{"formula": "Mo(110) (clean surface)", "case": "surface Mo atom (bonded to 10 Mo, and to Cl of the adsorbate; level with the adsorbate-free surface's top heavy atom; one of 6 alike) beside reacted PCl3 (split into P (on Mo) and 3 × Cl (on Mo)), at a coverage of 0.89/nm²", "xc": "r2SCAN ΔSCF on r2SCAN+rVV10 geometries", "remark": "its lab check passed, but had no case like this; other products may be lower", "Fermi-referenced Mo 3d5/2 XPS binding energy calibrated to a single measured peak [eV]": 227.74, "Mo 3d5/2 binding energy shift relative to the substrate peak [eV]": -0.16, "Mo 3d5/2 CLS in the initial-state approximation, relative to the substrate peak [eV]": -0.07, "core-hole screening contribution to the Mo 3d5/2 BE shift relative to the substrate signal [eV]": -0.09}